Computed values

the surface reaction Ni(PF3)2_ads → Ni(PF3)_ads + PF3_ads at the Ni/Si-terminated (111) surface of NiSi was studied in harmonic transition-state theory on r²SCAN+rVV10//rev-vdW-DF2 (remark: the same calculation in rev-vdW-DF2 missed its lab check on barriers), where its log10 of the forward rate coefficient in s⁻¹ at 200 °C equals 6.5, its log10 of the forward rate coefficient in s⁻¹ at 300 °C equals 7.6, its log10 of the forward rate coefficient in s⁻¹ at 400 °C equals 8.4 and its log10 of the reverse rate constant in s⁻¹ at 300 °C, per site at unit coverages equals 3.5.
a single N-for-O substitution in an amorphous oxide with cation composition In:Ga:Zn = 1:2:1 (3-fold O site, pre-defect distances 1.84/1.87 Å to Ga and 2.33 Å to Zn) was studied in HISS (remark: a learned potential made the glass; not checked against measurements, and a related check on crystals missed; one site in one model), where its transition level (+/−) below Ec equals 1.27 eV and its transition level (+/−) above Ev equals 2.47 eV.
Within ωB97X-D3(BJ), the transition state for the insertion reaction SiH3N(CH3)2 + SiCl2 → CH3N(CH3)SiH2SiHCl2 in the gas phase (singlet PES) is found to have a Si-H distance (breaking bond) of 1.75 Å, a Mayer bond order of the breaking Si–H bond of 0.40, a Si–Si distance of the bond being formed of 2.40 Å, a Mayer bond-order index for the developing Si-Si bond of 0.70, a length of the forming Si–H bond of 1.68 Å and a Mayer bond order of the forming Si-H bond of 0.52.
Within DFT-HSE06, the N-Al pair (N_{O}–Al_{Si}) in low quartz (SiO2) (charge 0, spin 1, about C1 symmetry, nucleus: O with 2 Si at 1.59 to 1.63 Å, 2.72 Å from the atom with the most spin) is found to have a site-projected net spin of p character (PAW sphere) of 0.011 electrons.
An O atom (bonded to 3 In; 2.85 Å from the defect) at interstitial H (charge -1; as H on metal; nearest metals In at 1.8 Å, In at 2.0 Å, Ga at 2.8 Å, In at 3.0 Å and Ga at 3.1 Å) in amorphous indium-gallium oxide (3:1 In:Ga) was studied in DFT-r2SCAN (remark: such values missed their lab check; a learned potential made the glass; usually not the lowest form at this charge), where its oxygen-17 quadrupolar coupling C_Q equals 2.05 MHz and its asymmetry ηQ of the quadrupole coupling tensor equals 0.22.
Within r²SCAN-D4//PBE0-D3(BJ), the gas-phase reaction BH2(SiMe3) → BH + SiHMe3 (remark: not checked against measurements; the program warned about an electronic state) is found to have an enthalpy of reaction at 298 K of 336.5 kJ mol⁻¹.
An O atom (bonded to 2 In and 1 Ga; 3.13 Å from the defect) at an O vacancy holding one H (charge -1; as H on metal; the missing O was bonded to 2 In and 2 Zn; nearest metals Zn at 2.1 Å, In at 2.2 Å, In at 2.3 Å, Zn at 2.3 Å and Ga at 3.4 Å) in amorphous InGaZnO4 of low density (5.24 g/cm³) was studied in DFT-r2SCAN (remark: not checked against measurements; a learned potential made the glass; it may ionize in a larger cell; metals trap two of the electrons, and in HSE06 such forms are almost never as stable as charge +1; without the cell's charged background, about 0.2 eV higher per unit of positive charge; with the core hole its sign may differ), where its O 1s binding energy shift without final-state effects, relative to the O average in the defect-free film equals -0.04 eV and its O 1s BE shift (initial state only, same atom, defective minus pristine) equals -0.07 eV.
Within LAK on r²SCAN geometries, a Ga atom (bonded to 5 O; 3.29 Å from the defect) at an O vacancy holding one H (charge +1; as H on metal; the missing O was bonded to 2 Ga and 2 Zn; nearest metals Ga at 1.9 Å, Zn at 2.0 Å, Zn at 2.3 Å, Ga at 2.4 Å and Ga at 3.2 Å) in amorphous gallium-zinc oxide (5:1 Ga:Zn) (remark: such values missed their lab check; a learned potential made the glass) is found to have a ⁷¹Ga QCC (C_Q) of -19.6 MHz.
Within RPBE//r²SCAN+rVV10, the reaction Ge2H6(g) → Ge2H5* + H* (dissociative adsorption) at two neighbouring atoms of a step's edge (bare Si and bare Si) on otherwise H-covered Si(001)-(2×1) with SB steps (nonrebonded) (4.73 nm² surface cell) (remark: r2SCAN+rVV10 missed its lab check on barriers; a barrierless path may exist; a spin crossing wasn't calculated) is found to have a transition-state energy relative to the adsorbed state of 0.07 eV, a TS energy vs. separated reactants of 0.41 eV, a reverse activation energy of 2.17 eV and a ΔE‡_overall, largest rise from any state to a subsequent one of 0.41 eV.
One N2 molecule in porous OSG (SiCOH) with CH3/Si = 2/3 (Si27C18O45H54 cell) (diffusion bottleneck in a single cell, its center 2.87 Å from the closest atom of the guest-free glass, closest contact d(N–H) = 2.90 Å) was studied in rev-vdW-DF2 on r²SCAN+rVV10 geometries (remark: not checked against measurements; the glass is a bond-switching model; a lower path may be missing; the top is approximate, as no saddle converged), where its permeation activation energy EP (maximum along the most favorable pathway through the glass, measured from the free gas) equals -0.13 eV and its activation energy for diffusion, from the most stable site to the top of the easiest path through the glass equals 0.05 eV.
Within RPBE//rev-vdW-DF2, an adlayer of I* on ScSi(010) (Sc/Si termination, c < a < b) (surface cell area 1.16 nm²) (remark: not checked against measurements; at best metastable in rev-vdW-DF2; a forced packing, past saturation; the program warned about an electronic state) is found to have an average formation energy per adsorbate at a coverage of 7.7 nm⁻², relative to gas-phase I2 of -1.28 eV.
Within ωB97M-V//r²SCAN+rVV10, a neutral Ge atom on Si's site in hydrogen-passivated silicon (001) 2×1 surface at +1.5% strain parallel to the surface (2.44 nm² surface cell) (remark: r2SCAN+rVV10 missed its lab check) is found to have a segregation energy from layer 9 to layer 6, negative if favorable of 0.00 eV.
A Zn atom (bonded to 4 O; 2.53 Å from the defect) at interstitial H (charge -1; as a hydroxyl; nearest metals Ga at 2.4 Å, Zn at 2.5 Å, Zn at 2.5 Å, In at 2.5 Å and Zn at 2.6 Å) in amorphous indium gallium zinc oxide with an atomic ratio of In:Ga:Zn = 2:1:3 was studied in LAK on r²SCAN geometries (remark: such values missed their lab check; a learned potential made the glass; it may ionize in a larger cell; metals trap two of the electrons, and in HSE06 such forms are almost never as stable as charge +1; includes a lasting rearrangement of the glass), where its C_Q (e²qQ/h) of ⁶⁷Zn equals 28.4 MHz.
C at a vacancy trap site in Mo [No. 229] (vacancies in thermal equilibrium, CH4 and H2 partial pressures of 1 bar each, neglecting compound formation) was studied in RPBE on rescaled r²SCAN geometries (remark: not checked against measurements), where its log₁₀ solubility of C (C/host atomic ratio) at 100 °C equals -42.5, its log₁₀ solubility of C (C/host atomic ratio) at 400 °C equals -20.9 and its log₁₀ solubility of C (C/host atomic ratio) at 800 °C equals -10.6.
the gas-phase ion-pair formation e⁻ + TiCl(OEt) → TiCl⁻ + OEt⁺ (rearranged) + e⁻ was studied in B2GP-PLYP-D3(BJ)//ωB97X-D3(BJ) (remark: not checked against measurements), where its Eth (thermochemical, 0 K) equals 10.11 eV.
a neutral V atom interacting with a neutral Co atom in vacuum (lowest state found, impact parameter b = 0, vs. Ecm) was studied in scalar-relativistic LDA (remark: not checked against measurements), where its closest-approach distance at 1000 eV equals 0.509 Å and its closest-approach distance at 3000 eV equals 0.349 Å.
Within ωB97M-V/SMD//B3LYP-D4, the aqueous cleavage of the Ge-Si bond of Ge(OSiH3)3-SiH3 (a cluster model of SiGe under its native oxide) by F⁻ (3 extra explicit H2O, [etchant] = 1 M, associative pathway) (remark: this method missed its lab check) is found to have a Gibbs free energy of association of the separated reactants into the reactant complex at 25 °C of 30.1 kJ mol⁻¹, a Gibbs energy of the addition intermediate at 25 °C measured from the isolated reactants of 10.3 kJ mol⁻¹, a Gibbs energy of the second transition state relative to the separated reactants (Ge-O forms, Ge-Si breaks and H transfer, 25 °C) of 159.9 kJ/mol and a Gibbs free energy of the product complex relative to the separated reactants at 25 °C of -15.7 kJ mol⁻¹.
the reaction cyclo[C(O)CH2CH2CHCHCH2CH2CH]* → cyclo[C(O)CH2CHCHCHCH2CH2CH]* + H* on Cu(111) was studied in r²SCAN+rVV10//rev-vdW-DF2 (remark: not checked against measurements), where its reaction energy with each species adsorbed separately equals 0.05 eV.
Within ωB97X-D3(BJ), gaseous SnS2⁺ (doublet, cation of: tin disulfide) is found to have a net atomic charge of tin in the Hirshfeld scheme of 0.81 e, a least positive sulfur partial atomic charge (Hirshfeld) of 0.00 e, a maximum Hirshfeld partial charge among the S atoms of 0.19 e, a Hirshfeld spin population on the Sn atom of -0.02, a lowest spin population on an individual sulfur atom from Hirshfeld analysis of 0.14 and a max. Hirshfeld spin on any one S atom of 0.88.
The reaction La-O + H2O → La-OH + H-O of one molecule with one La-O bond in vitreous La2Si2O7 (breaking one 2.16 Å bond, chosen for its low saddle-point energy, between an attacked La with 6 O ligands and a leaving O linking 3 La at 127° and 138° to the bond) was studied in r²SCAN+rVV10 (remark: barely checked against measurements; a learned potential made the glass; other bonds change too; probably about 0.2 eV too low, to judge by coupled cluster on molecules; the search is unsure in glasses with a metal; the attacked bond doesn't fully break; a higher saddle may lie on the way), where its activation barrier ΔE‡ referenced to the molecule's most stable precursor state at the bond equals 0.62 eV.
the aqueous cleavage of the Ge-Ge bond of GeH3-GeH3 (a cluster model of germanium) by OH⁻ (adduct-free direct pathway, 1 M etchant, 3 added explicit waters) was studied in DLPNO-CCSD(T)/CBS//B3LYP-D4 plus ωB97M-V/SMD solvation (remark: this method missed its lab check; the change with temperature is unreliable; ωB97M-V's barriers for Ge and SiGe are far above those from measured etch rates), where its log₁₀(k_TST/s⁻¹) per bond (80 °C, [etchant] = 1 M) equals -4.0.
Within RPBE, the Σ3 (110)/(114)[1-10] asymmetric tilt grain boundary in CsCl-type NiAl (remark: not checked against measurements) is found to have a separation work of 2.84 J m-2.
The reaction HfCp(NMe2)3 → HfCp(NMe2)3* (between the inhibitors; HfCp(NMe2)3 = (cyclopentadienyl)tris(dimethylamido)hafnium) at a full inhibitor layer of 1,3-dimethylimidazol-2-ylidene (bound by IMe + H* → C5H9N2*; 0.8 per nm²) on amorphous HfO2 surface bearing 6.7 OH groups per nm² (1.19 nm² supercell) was studied in rev-vdW-DF2//r²SCAN+rVV10 (remark: not checked against measurements; one patch of a glass that a learned potential made; the top may be a constrained point on the way into the layer), where its apparent activation energy relative to the separated reactants equals -0.71 eV and its ΔE‡ (from the adsorbed state) equals 0.33 eV.
gas-phase fragmentation of the CoI(CO)⁻ anion to Co(CO)⁻ and atomic iodine was studied in ωB97M-V//ωB97X-D3(BJ) (remark: not checked against measurements; unsure, as CCSD(T) disagrees; spin-contaminated), where its energy change on dissociation at 0 K equals 4.58 eV.
Within transition-state theory on optB88-vdW//r²SCAN+rVV10, the reaction MoCl5 → MoCl4* + Cl* at a full inhibitor layer of butanal (bound by butanal → C4H7O* + ½ H2; 5.6 per nm²) on bare TiN(100) (1.78 nm² cell, gas at 10 Pa) (remark: not checked against measurements; each molecule is taken to wait as the bound ion; from a constrained structure, not a true saddle; the adsorbed precursor is ionized, so this holds only at about one per cell; the inhibitors move aside, over an unknown barrier; the top may be a constrained point on the way into the layer; with estimated vibrations) is found to have a log10 of the first-order rate constant for reaction of the adsorbed species, in s⁻¹, at 400 °C of 6.0.
Within DFT-HSE06, a Si self-interstitial (Si_{i}) in 4H-SiC (4H polytype, charge +3, spin 1/2, about C3v symmetry, nucleus: Si with 4 C at 1.83 to 2.06 Å and 1 Si at 2.36 Å, 2.36 Å from the atom with the most spin, mean of 3 alike) (remark: this charge is never the stable one; the isotropic part lacks core polarization) is found to have a smallest-magnitude principal value of the ²⁹Si hyperfine tensor of -48.0 MHz, a ²⁹Si principal hyperfine coupling constant (intermediate in magnitude) of -49.2 MHz and a largest-magnitude principal value of the ²⁹Si hyperfine tensor of -49.5 MHz.
Cl atom elimination from TaCl2Br2 upon gas-phase electron capture to leave the TaClBr2⁻ anion was studied in PBE0-D3(BJ)//ωB97X-D3(BJ) (remark: not checked against measurements), where its Eth (thermochemical, 0 K) equals 2.86 eV.
the gas-phase reaction Si2Cl6 → SiCl4 + SiCl2 was studied in ωB97M-V//PBE0-D3(BJ) (remark: not checked against measurements), where its enthalpy of reaction at 298 K equals 128.4 kJ mol⁻¹.
Within one-shot HSE06 on r²SCAN+rVV10 orbitals and geometries, a freestanding (010)-oriented Hf0.5Zr0.5O2 thin film 6 cation layers thick, cut from the ferroelectric orthorhombic Pca2_1 phase (polarization along c, alternating Hf and Zr planes, 1 O replaced by NH per 27 Å² cell on each surface) (remark: not checked against measurements; sensitive to the arrangement of H) is found to have an ionisation energy change ΔIE from the bare film (bulk band-edge reference, two-face average) of -0.85 eV.
gaseous MoSCl (name: chlorosulfidomolybdenum) was studied in binary-encounter-Bethe (BEB) theory on Hartree-Fock orbitals with an ωB97M-V threshold (remark: not checked against measurements; Hartree-Fock's electronic state may differ from DFT's), where its maximum total electron-impact ionization cross section equals 11.3 Å² and its E(σ_max) for electron-impact ionization equals 67 eV.
Within r²SCAN+rVV10, the reaction Si-O + HF → Si-F + H-O of one molecule with one Si-O bond in organosilicate glass (SiCOH) with CH2 as a quarter of its bridges (modelled as Si32C16O48H32) (at one 1.62 Å bond picked for a low product, with the attacked Si bonded to 4 O, and the leaving O to 2 Si at an angle of 162° to the bond) (remark: the glass is a bond-switching model) is found to have a ΔZPE of the pre-reaction complex (vs. free molecule + bare glass) of 0.08 eV, a ZPE correction to the TS energy (relative to the gas-phase molecule and the empty glass) of 0.01 eV and a reaction-energy zero-point correction ΔZPE (free gas and pristine glass as reference) of 0.11 eV.
Within harmonic transition-state theory on rev-vdW-DF2, the reaction HCl* → Cl* + H* on Si-terminated hexagonal MoSi2(10-11) (remark: this method missed its lab check on barriers) is found to have a log10 of the forward rate coefficient in s⁻¹ at 200 °C of 10.1, a log10 of the forward rate coefficient in s⁻¹ at 300 °C of 10.4, a log10 of the forward rate coefficient in s⁻¹ at 400 °C of 10.5, a log10 of the reverse rate constant in s⁻¹ at 300 °C, per site at unit coverages of -1.0 and a common logarithm of the reaction probability per molecule striking the surface from the gas at 300 °C of -1.5.